Calculated properties

r2SCAN predicts that Ti6Sn2P in P-62m has a Ti 3d PDOS at E_F (states/eV/Ti atom) of 0.90, a Sn 5s PDOS at E_F (states/eV/Sn atom) of 0.004, a Sn 5p PDOS at E_F (states/eV/Sn atom) of 0.11 and a P 3p PDOS at E_F (states/eV/P atom) of 0.049.

r2SCAN predicts that triclinic Ni3Rh7 in P-1 has a Ni 3d PDOS at E_F (states/eV/Ni atom) of 1.12 and a Rh 4d PDOS at E_F (states/eV/Rh atom) of 1.20.

r2SCAN gives HfRh2Ir in P4/mmm a Hf 5d PDOS at E_F (states/eV/Hf atom) of 0.44, a Rh 4d PDOS at E_F (states/eV/Rh atom) of 0.62 and an Ir 5d PDOS at E_F (states/eV/Ir atom) of 0.74.

r2SCAN gives tetragonal Ca2NiAl4Sn2 in I4/mmm a Ca 3d PDOS at E_F (states/eV/Ca atom) of 0.47, a Ni 3d PDOS at E_F (states/eV/Ni atom) of 0.26, an Al 3p PDOS at E_F (states/eV/Al atom) of 0.13, a Sn 5s PDOS at E_F (states/eV/Sn atom) of 0.021 and a Sn 5p PDOS at E_F (states/eV/Sn atom) of 0.34.